tetragonal ThScAl in I4/mmm | DFT-r2SCAN | G 22 GPa | Young's modulus 59 GPa
rhombohedral Ba2Mg(BO3)2 in R-3m | r²SCAN+rVV10 | G 32 GPa | Young's modulus 86 GPa